{"formula": "free-standing 2H-MoSe2 monolayer containing Re_Mo beside V_Se", "xc": "rev-vdW-DF2", "remark": "such values missed their lab check", "transition level above valence band (+1/0) [eV]": 0.37, "transition level below conduction band (+1/0) [eV]": 1.12, "transition level relative to the vacuum level (+1/0) [eV]": -5.16, "transition level above valence band (0/-1) [eV]": 1.40, "transition level below conduction band (0/-1) [eV]": 0.09, "transition level relative to the vacuum level (0/-1) [eV]": -4.13}
{"formula": "monoclinic HfO2", "case": "S_O, 3-fold Hf-coordinated O site, mean distance 2.08 Å, total magnetic moment 0 μB for q = +2 and 1 μB for q = +1", "xc": "r2SCAN", "remark": "it has rearranged away from the named sites; one charge is never the lowest (negative U); this method missed its lab check", "transition level above valence band (+2/+1) [eV]": 1.57, "transition level below conduction band (+2/+1) [eV]": 3.01}
{"formula": "β-Si3N4", "sg": "P63/m", "case": "Li on Si's site", "xc": "DD-RSH-CAM", "remark": "the carriers may be the host's own; a charge may not be stable", "transition level above valence band (+3/0) [eV]": 0.85, "transition level below conduction band (+3/0) [eV]": 6.03}
{"formula": "cubic SrTiO3", "case": "Ru_Sr", "xc": "HSE06", "remark": "less sure for a partly filled d or f shell; the host's gap is unsure", "transition level above valence band (+4/+2) [eV]": 0.83, "transition level below conduction band (+4/+2) [eV]": 2.50, "transition level above valence band (+2/+1) [eV]": 1.78, "transition level below conduction band (+2/+1) [eV]": 1.55, "transition level above valence band (+1/0) [eV]": 2.37, "transition level below conduction band (+1/0) [eV]": 0.96}
{"formula": "4H-SiC", "sg": "P6_3mc", "case": "Ag_C, site 2b, first coordination shell 4 × Si, average site–Si distance 1.88 Å", "xc": "r2SCAN with HSE06 band edges", "remark": "less sure for a partly filled d or f shell; a lower state may be missing; the host's gap may be too narrow", "transition level above valence band (+2/+1) [eV]": 1.76, "transition level below conduction band (+2/+1) [eV]": 1.38}
{"formula": "an adatom of Y on free-standing monolayer h-BN", "xc": "r2SCAN+rVV10 + SOC", "remark": "the electrons may not be bound; such values missed their lab check", "transition level above valence band (0/-1) [eV]": 4.81, "transition level relative to the vacuum level (0/-1) [eV]": -1.24}
{"formula": "α-quartz SiO2", "case": "B_Si-B_Si pair, energetically preferred configuration in each charge state", "xc": "r2SCAN", "remark": "the pair may not be bound; not checked against measurements", "transition level above valence band (-1/-2) [eV]": 3.09, "pressure coefficient of the transition level's height above the valence band (-1/-2) [meV/GPa]": -13, "pressure coefficient of the transition level's depth below the conduction band (-1/-2) [meV/GPa]": 106}
{"formula": "MgAl2O4 spinel", "sg": "Fd-3m", "case": "B on O's site", "xc": "r2SCAN with HSE06 band edges", "remark": "a charge may not be stable; an unsure finite-size correction; the host's gap may be too narrow", "transition level above valence band (-2/-3) [eV]": 7.05, "transition level below conduction band (-2/-3) [eV]": 0.13}
{"formula": "Ta3N5", "sg": "Cmcm", "case": "Cl on N's site, on the 8f site with 3 Ta neighbours at a mean 2.01 Å", "xc": "HSE06 + a hydrogenic model with r2SCAN's band mass", "transition level above valence band (+2/+1) [eV]": 2.26, "transition level below conduction band (+2/+1) [eV]": 0.01, "transition level above valence band (+1/0) [eV]": 2.27, "transition level below conduction band (+1/0) [eV]": 0.00}
{"formula": "anatase TiO2", "sg": "I41/amd", "case": "C on Ti's site", "xc": "DD-RSH-CAM", "remark": "the carriers may be the host's own; a charge may not be stable", "transition level above valence band (+4/+3) [eV]": 1.23, "transition level below conduction band (+4/+3) [eV]": 3.43}
{"formula": "Ru substitutional at the W site of freestanding single-layer 2H-WS2", "xc": "dielectric-dependent range-separated hybrid r2SCAN", "remark": "such values missed their lab check", "transition level above valence band (+2/+1) [eV]": 0.22, "transition level below conduction band (+2/+1) [eV]": 2.70, "transition level relative to the vacuum level (+2/+1) [eV]": -6.21, "transition level above valence band (+1/0) [eV]": 1.18, "transition level below conduction band (+1/0) [eV]": 1.75, "transition level relative to the vacuum level (+1/0) [eV]": -5.25}
{"formula": "greenockite (CdS)", "case": "O_i", "xc": "G0W0@r2SCAN + r2SCAN+rVV10 relaxation energies", "remark": "a lower state may be missing; not converged with the cell's size; not checked against measurements", "transition level above valence band (+1/0) [eV]": 0.53}
{"formula": "Hf substitutional at the S site of freestanding single-layer 2H-MoS2", "xc": "HSE06", "remark": "such values missed their lab check", "transition level above valence band (+1/0) [eV]": 0.39, "transition level below conduction band (+1/0) [eV]": 1.83, "transition level relative to the vacuum level (+1/0) [eV]": -5.99, "transition level above valence band (0/-1) [eV]": 2.46, "transition level below conduction band (0/-1) [eV]": -0.24, "transition level relative to the vacuum level (0/-1) [eV]": -3.92}
{"formula": "La substitutional at the W site of freestanding single-layer 2H-WSe2", "xc": "rev-vdW-DF2", "remark": "such values missed their lab check", "transition level above valence band (-1/-2) [eV]": 1.48, "transition level below conduction band (-1/-2) [eV]": 0.12, "transition level relative to the vacuum level (-1/-2) [eV]": -3.84}
{"formula": "Si", "case": "Te_Si-Au_Si pair, M_tot = 1 μ_B at q = 0, M_tot = 0 μ_B at q = -1", "xc": "r2SCAN", "remark": "this method missed its lab check", "transition level above valence band (0/-1) [eV]": 0.71, "transition level below conduction band (0/-1) [eV]": 0.06}
{"formula": "O interstitial defect in amorphous InGaZnO4, cooling rate = 3 K/ps", "case": "site whose relaxed q = 0 state is a peroxy group, bonds in Å: first O to Ga 1.98 and In 2.13, second O to Zn 2.01 and In 2.23", "xc": "r2SCAN", "remark": "a learned potential made the glass; not checked against measurements, and a related check on crystals missed; one site in one model", "transition level above valence band (0/-2) [eV]": 0.71}
{"formula": "GaN", "case": "V_N-Si_Ga pair, M_tot = 0 μ_B at q = +2, M_tot = 1 μ_B at q = +1", "xc": "HSE06", "remark": "the pair isn't bound at some charges", "transition level above valence band (+2/+1) [eV]": 2.30, "transition level below conduction band (+2/+1) [eV]": 0.92}
{"formula": "an extra Na atom in amorphous Si4O5N2", "case": "mean over cells' lowest sites", "xc": "DD-PBE0 on r2SCAN geometries", "remark": "not checked against measurements; a learned potential made the glass; charge or spin leaves the guest in some cells", "transition level above valence band (+1/0) [eV]": 4.65}
{"formula": "Ag substitutional at the Te site of freestanding single-layer 2H-MoTe2", "xc": "dielectric-dependent range-separated hybrid r2SCAN", "remark": "such values missed their lab check", "transition level above valence band (+1/0) [eV]": 0.63, "transition level below conduction band (+1/0) [eV]": 1.27, "transition level relative to the vacuum level (+1/0) [eV]": -4.77, "transition level above valence band (0/-1) [eV]": 1.26, "transition level below conduction band (0/-1) [eV]": 0.64, "transition level relative to the vacuum level (0/-1) [eV]": -4.14}
{"formula": "wurtzite AlN", "sg": "P63mc", "case": "B on Al's site, in its lowest form at each charge", "xc": "DD-r2SCAN", "remark": "not checked against measurements", "transition level above valence band (+1/0) [eV]": 1.09, "pressure coefficient of the transition level's height above the valence band (+1/0) [meV/GPa]": -34, "pressure coefficient of the transition level's depth below the conduction band (+1/0) [meV/GPa]": 78}
{"formula": "an extra Na atom in silicon-rich hydrogenated amorphous silicon nitride (SiN:H) with 13% H", "case": "mean over cells' lowest sites", "xc": "r2SCAN+rVV10 on r2SCAN geometries", "remark": "not checked against measurements; the glass is a bond-switching model; charge or spin leaves the guest in some cells", "transition level above valence band (+1/0) [eV]": 1.85}
{"formula": "an adatom of F on free-standing monolayer InSe", "xc": "dielectric-dependent range-separated hybrid r2SCAN", "remark": "the same atoms are lower as another defect; such values missed their lab check", "transition level above valence band (+1/0) [eV]": 1.67, "transition level below conduction band (+1/0) [eV]": 1.51, "transition level relative to the vacuum level (+1/0) [eV]": -5.28, "transition level above valence band (0/-1) [eV]": 1.82, "transition level below conduction band (0/-1) [eV]": 1.36, "transition level relative to the vacuum level (0/-1) [eV]": -5.12}
{"formula": "cubic diamond (C)", "case": "Pd_C", "xc": "r2SCAN with HSE06 band edges", "remark": "less sure for a partly filled d or f shell; a charge may not be stable; the host's gap may be too narrow", "transition level above valence band (-1/-2) [eV]": 5.23, "transition level below conduction band (-1/-2) [eV]": 0.07}
{"formula": "HfZrO4", "sg": "Pc", "case": "Co on Hf's site, an ordered alloy, in its lowest form at each charge", "xc": "r2SCAN", "remark": "not checked against measurements", "transition level above valence band (-2/-3) [eV]": 4.24, "pressure coefficient of the transition level's height above the valence band (-2/-3) [meV/GPa]": 21, "pressure coefficient of the transition level's depth below the conduction band (-2/-3) [meV/GPa]": -8}
{"formula": "ScAl7N8", "sg": "Cm", "case": "Mg_i, alloy with an ordered atomic arrangement", "xc": "HSE06", "remark": "a lower state may be missing; the carriers may be the host's own; the host's gap may be too narrow; this method missed its lab check", "transition level above valence band (+2/+1) [eV]": 4.64, "transition level below conduction band (+2/+1) [eV]": 0.74}
{"formula": "ZrO2", "sg": "P42/nmc", "case": "Cr on Zr's site", "xc": "r2SCAN with HSE06 band edges", "remark": "less sure for a partly filled d or f shell; the host's gap may be too narrow; this method missed its lab check", "transition level above valence band (0/-1) [eV]": 2.67, "transition level below conduction band (0/-1) [eV]": 3.03, "transition level above valence band (-1/-2) [eV]": 4.64, "transition level below conduction band (-1/-2) [eV]": 1.07}
{"formula": "C-type Sc2O3", "case": "Sn_Sc, substitutional site 8a, coordination number 6 with O ligands, mean bond length at the site 2.12 Å", "xc": "DD-RSH-CAM", "remark": "the host's gap may be too wide; this method missed its lab check", "transition level above valence band (+1/-1) [eV]": 5.41, "transition level below conduction band (+1/-1) [eV]": 1.87}
{"formula": "an adatom of O on free-standing monolayer 1T-SnSe2", "xc": "dielectric-dependent range-separated hybrid r2SCAN", "remark": "the defect holds the carrier little better than the perfect sheet does; the same atoms are lower as another defect; one charge is never the lowest in HSE06 (negative U); such values missed their lab check", "transition level above valence band (+1/0) [eV]": 0.36, "transition level below conduction band (+1/0) [eV]": 2.00, "transition level relative to the vacuum level (+1/0) [eV]": -6.68}
{"formula": "adatom of H on the S face on free-standing monolayer MoSSe (Janus 2H)", "xc": "r2SCAN+rVV10", "remark": "such values missed their lab check", "transition level above valence band (+1/0) [eV]": 1.12, "transition level below conduction band (+1/0) [eV]": 0.55, "transition level relative to the vacuum level (+1/0) [eV]": -4.76, "transition level above valence band (0/-1) [eV]": 1.81, "transition level below conduction band (0/-1) [eV]": -0.15, "transition level relative to the vacuum level (0/-1) [eV]": -4.07}
{"formula": "adatom of Ti on the Se face of free-standing Janus 2H-WSSe monolayer", "xc": "dielectric-dependent range-separated hybrid r2SCAN", "remark": "such values missed their lab check", "transition level above valence band (+2/+1) [eV]": 0.14, "transition level below conduction band (+2/+1) [eV]": 2.62, "transition level relative to the vacuum level (+2/+1) [eV]": -5.98}
{"formula": "alpha-Ga2O3", "sg": "R-3c", "case": "Ag on Ga's site", "xc": "r2SCAN with HSE06 band edges", "remark": "less sure for a partly filled d or f shell; the host's gap may be too narrow", "transition level above valence band (-1/-2) [eV]": 3.39, "transition level below conduction band (-1/-2) [eV]": 1.25}
{"formula": "zinc blende GeSi", "case": "K_Ge", "xc": "HSE06 + a hydrogenic model with r2SCAN's band mass", "remark": "not converged with the cell's size", "transition level above valence band (0/-1) [eV]": 0.03, "transition level below conduction band (0/-1) [eV]": 1.06}